{"compound": "O vacancy close to the Ge(001)/GeO2 interface", "system": "0.6 Å into the amorphous GeO2 from interface 1, total charge 0, reaction: Ge-Ge + H2O → Ge-OH + H-Ge", "method": "RPBE + transition-state theory with a kT/h prefactor", "remark": "one path at one site in one model; an end point may not be fully relaxed; may include a change elsewhere in the stack; the path dips below its start; not checked against measurements", "log10 of the ZPE-corrected forward rate constant in s⁻¹ at 125 °C": 7.7, "log10 of the ZPE-corrected forward rate constant in s⁻¹ at 400 °C": 10.0}
{"compound": "HF-induced Ge–Cl bond rupture in Ge(OH)3-Cl in aqueous media", "system": "1 M etchant, 3 more waters treated explicitly, associative channel", "method": "ωB97M-V/C-PCM//B3LYP-D4", "remark": "this method missed its lab check; in ωB97M-V/SMD it lies below a neighboring minimum, so is no barrier from that side", "Gibbs energy of the third activated complex (breaking of the Ge-Cl bond and transfer of H) minus that of the separated reactants at 25 °C [kJ/mol]": 17.7}
{"compound": "gas-phase DEA channel RuF(CO) + e⁻ → RuF⁻ + CO", "method": "r²SCAN-D4//ωB97X-D3(BJ)", "remark": "not checked against measurements", "E_th (thermochemical, 0 K) [eV]": 1.01}
{"compound": "gas-phase reaction MoOCl4 + Si(OOH)(OSiH3)3 → Mo(OOSi(OSiH3)3)(OH)Cl4", "system": "second reactant: a molecular model of a hydroperoxide; surface modeled: silica", "method": "ωB97M-V//ωB97X-D3(BJ)", "remark": "not checked against measurements", "H(products) − H(reactants) at 298 K [kJ/mol]": 36.8, "ΔG_r at 1 bar and 100 °C [kJ/mol]": 113.9, "ΔG_r at 1 bar and 200 °C [kJ/mol]": 135.5, "ΔG_r at 1 bar and 300 °C [kJ/mol]": 157.0, "ΔG_r at 1 bar and 400 °C [kJ/mol]": 178.4}
{"compound": "zinc-blende GaAs", "space_group": "F-43m", "system": "Si migration by the vacancy mechanism, path: the lowest for long-range travel, on Ga's site, paired with a vacancy of Ga, charge -2", "method": "r2SCAN meta-GGA", "remark": "this method missed its lab check", "lowest principal value of the elastic dipole difference, saddle point minus orientation-averaged ground state (positive = expansive) [eV]": -3.7, "intermediate principal value of the saddle-point elastic dipole tensor relative to the orientation-averaged ground state (positive = expansive) [eV]": -2.5, "ΔP_max, largest principal elastic dipole of the transition state after subtracting the orientation-averaged ground-state dipole (positive for dilatation of the crystal) [eV]": 5.2}
{"compound": "amorphous InGaZnO4 of low density (5.53 g/cm³)", "system": "Ga atom (bonded to 4 O at 1.82 to 1.89 Å) (the higher in coupling of 2 such), defect-free, quenched sample 6", "method": "r²SCAN with semicore states", "remark": "such values missed their lab check; a learned potential made the glass", "⁷¹Ga QCC (C_Q) [MHz]": 15.5}
{"compound": "GaN(10-10) surface carrying 18.3 adsorbed fluorine atoms per nm², with no adsorbates beforehand", "system": "reaction HF(g) → F(surface) + 1/2 H2(g), 0.99 nm² slab cell", "method": "RPBE//r²SCAN+rVV10", "remark": "not checked against measurements; a rebuilt layer, which a real surface needn't reach", "ΔE_r averaged over coverage from 0 to this value [eV]": -0.14}
{"compound": "ZrSi2", "space_group": "Cmcm", "system": "Si vacancy, the 4c Si site whose nearest neighbor is Si at 2.60 Å", "method": "r²SCAN + defect scattering theory", "remark": "not checked against measurements", "Tr(Δρ_0)/(3c) (c → 0) [μΩ cm per at.%]": 44.1, "residual resistivity increase per at.% of defects along [100], dilute limit [μΩ cm per at.%]": 23.1, "dρ_0,b/dc (c → 0) [μΩ cm per at.%]": 92.3, "c-axis residual resistivity per atomic percent in the dilute limit [μΩ cm per at.%]": 17.0}
{"compound": "clean (0001) facet of α-phase Al2O3", "system": "ordered monolayer of the carboxylic acid C12H22O2 (R-COOH → RCOO* + H*, R = undec-10-enyl, H* on a surface anion), coverage 2.56 molecules nm⁻², 1 per surface cell", "method": "rev-vdW-DF2", "remark": "this kind of calculation missed its lab check; such changes were mostly too negative", "vacuum level shift ΔE_vac on coating, excluding band bending [eV]": -1.07}
{"compound": "substitutional La on the Hf site in the W(110)/m-HfO2(010)/W(110) metal–insulator–metal stack", "system": "2.6 Å from the outermost electrode plane at interface 1, site bonded to 5 O, 9.4×10¹³ cm⁻²", "method": "HSE06 hybrid DFT", "remark": "one site in one model; only its sign was checked against measurements", "shift in electron barrier height (positive if the EWF increases) [eV]": 0.07}
{"compound": "diamond cubic elemental silicon", "space_group": "Fd-3m", "system": "point defect B_i, μ_tot(q = 0) = 1 μB, μ_tot(q = -1) = 0 μB", "method": "r2SCAN meta-GGA", "remark": "one charge is never the lowest (negative U); such values missed their lab check", "Franck–Condon relaxation energy in charge state 0 after a vertical transition from charge state -1 [eV]": 0.21, "HR factor, q = 0, starting at the q = -1 geometry": 9.9, "ħΩ (charge 0, 0/-1 configuration coordinate) [meV]": 22, "Franck–Condon relaxation energy in charge state -1 after a vertical transition from charge state 0 [eV]": 0.18, "HR factor, q = -1, starting at the q = 0 geometry": 9.0, "ħΩ (charge -1, 0/-1 configuration coordinate) [meV]": 21}
{"compound": "F-doped silicon oxide (SiOF) with 7 at.% F (amorphous Si36F8O68 model)", "system": "reaction Si-O + H2O → Si-OH + H-O of one molecule with one Si-O bond, single typical site: bond length 1.62 Å, Si under attack with 4 O neighbors, departing O with 2 Si neighbors and a bond angle of 135°", "method": "PBE0-D3(BJ) on r²SCAN+rVV10 geometries", "remark": "the glass is a bond-switching model", "theoretical Γ-point band gap of the cell before the molecule is introduced [eV]": 8.45, "theoretical zone-center band gap of the supercell with the intact molecule next to the reaction site [eV]": 8.05, "theoretical zone-centre energy gap of the cell at the reaction's saddle point [eV]": 8.16, "theoretical Γ-point electronic gap of the cell in the reaction's final state [eV]": 8.38}
{"compound": "the gas-phase dissociative electron attachment e⁻ + Sc(NH2)2 → Sc(NH2)⁻ + NH2", "method": "ωB97M-V//ωB97X-D3(BJ)", "remark": "not checked against measurements", "E_th (thermochemical, 0 K) [eV]": 3.36}
{"compound": "NH2⁺ formation by elimination of neutral ZnF from gas-phase ZnF(NH2)⁺", "method": "ωB97M-V//ωB97X-D3(BJ)", "remark": "not checked against measurements", "fragmentation energy at 0 K [eV]": 5.02}
{"compound": "isolated neutral Sr–Mo atom pair", "system": "zero of energy at infinitely separated atoms, lowest electronic state obtained", "method": "scalar-relativistic ωB97M-V", "remark": "not checked against measurements", "V(r = 1.4 Å) [eV]": 35.28, "V(r = 1.5 Å) [eV]": 22.74, "V(r = 1.6 Å) [eV]": 14.54, "V(r = 1.8 Å) [eV]": 5.960, "V(r = 2 Å) [eV]": 2.874, "V(r = 2.2 Å) [eV]": 1.745}
{"compound": "tantalum metal", "space_group": "Im-3m", "system": "stretched along [100] with all other stress components relaxed to a constant 8 GPa hydrostatic pressure, stress and strain in excess of their hydrostatic values", "method": "r2SCAN meta-GGA", "deformation enthalpy at 1% elongation [meV per atom]": 0.8, "deformation enthalpy at 2.5% elongation [meV per atom]": 5.3, "deformation enthalpy at 5% elongation [meV per atom]": 20.8, "deformation enthalpy at 7.5% elongation [meV per atom]": 44.3, "deformation enthalpy at 10% elongation [meV per atom]": 73.9, "deformation enthalpy at 12.5% elongation [meV per atom]": 108.2}
{"compound": "NH2/NH-terminated amorphous Si3N4 (4.3 NH2/nm², 4.3 NH/nm²)", "system": "reaction [C11H19O2]* + HfCp(NMe2)3 → NMe2* + [C11H19O2]Hf(C5H5)(NMe2)2 (HfCp(NMe2)3 = (cyclopentadienyl)tris(dimethylamido)hafnium) at a full inhibitor layer of 2,2,6,6-tetramethyl-3,5-heptanedione (enol) (bound by Hthd + NH2* → C11H19O2* + NH3; 1.7 per nm²), less one molecule per cell,, in-plane cell area 1.16 nm²", "method": "optB88-vdW//r²SCAN+rVV10", "remark": "not checked against measurements; from a constrained structure, not a true saddle; its edge-sharing tetrahedra may be unusually reactive; one patch of a glass that a learned potential made; the reference layer relaxed to a lower form; the slab has a lower form", "apparent barrier (transition state vs. separated reactants) [eV]": 4.07, "activation energy from the adsorbed state [eV]": 5.29}
{"compound": "molybdenum impurity at the Σ5 (310)[001] symmetric tilt boundary in fcc iridium", "system": "substitutional at Ir site, 1.07 solute atoms/nm²", "method": "r2SCAN meta-GGA", "closest Mo-Ir approach [Å]": 2.62, "molybdenum solute charge by Bader partitioning [e]": 1.26, "solute-induced expansion normal to the boundary (relative to the clean boundary) [Å]": 0.00}
{"compound": "InGaZnO4 (space group R3m) doped with 3.1×10²¹ cm⁻³ Sc on 25% of the Zn sites", "system": "crystal with separate Ga and Zn layers, neutral dopants in a periodic supercell, undoped r2SCAN lattice parameters, without SOC", "method": "HSE06 on r²SCAN geometries", "remark": "not checked against measurements", "band velocity at the Fermi surface normalized to the undoped band's (corrected for the dopant array's band folding)": 1.04, "Fermi-surface spectral weight of the unfolded band [%]": 97, "Sc band character at E_F [%]": 1.3, "contribution of the replaced host atom to the band at the Fermi surface before doping [%]": 2.0}
{"compound": "dissociation of cyclo[CCHCHCHCH]* into cyclo[CCCHCHCH]* and H* on the Ni-terminated (100) slab of δ-Ni2Si (b < a < c)", "method": "rev-vdW-DF2", "remark": "this method missed its lab check", "E_TS − E_IS, with the adsorbed reactant as initial state [eV]": 0.76}
{"compound": "bare W(110)", "system": "reaction Hf(OiPr)4 → Hf(OiPr)3* + OiPr* (Hf(OiPr)4 = tetraisopropoxohafnium) at a full inhibitor layer of acetylacetone (enol) (bound by Hacac → C5H7O2* + ½ H2; 2.7 per nm²), less one molecule per cell,, 1.48 nm² cell", "method": "r²SCAN+rVV10", "remark": "not checked against measurements", "ΔE_r for forming the adsorbed products from the non-interacting reactants [eV]": -1.55}
{"compound": "pair of neutral B atoms in vacuum", "system": "zero of energy at infinitely separated atoms, lowest electronic state obtained", "method": "scalar-relativistic MP2", "remark": "not checked against measurements", "V(r = 0.25 Å) [eV]": 444.7, "V(r = 0.3 Å) [eV]": 297.6, "V(r = 0.35 Å) [eV]": 206.4, "V(r = 0.4 Å) [eV]": 148.0, "V(r = 0.45 Å) [eV]": 109.7, "V(r = 0.5 Å) [eV]": 83.71}
{"compound": "gallium(III) antimonide-I", "system": "point defect Ru_Ga", "method": "G₀W₀@r²SCAN + r²SCAN+rVV10 relaxation energies", "remark": "an unsure finite-size correction; spin-orbit coupling matters here, and is left out; less sure for a partly filled d or f shell; a charge may not be stable; not converged with the cell's size; not checked against measurements", "(0/−) level relative to the valence band maximum [eV]": 0.89}
{"compound": "In-doped wurtzite ZnO with In on 4.17% of cation sites and charge-compensating vacancies on 2.08% of cation sites", "system": "zero pressure, one Zn45In2O48 SQS", "method": "DFT (PBEsol)", "remark": "the same calculation in r2SCAN+rVV10 missed its lab check; the gap is narrow, which makes responses unsure", "high-frequency dielectric constant perpendicular to the c axis": 5.47, "extraordinary component of the high-frequency dielectric tensor, E ∥ c": 5.45}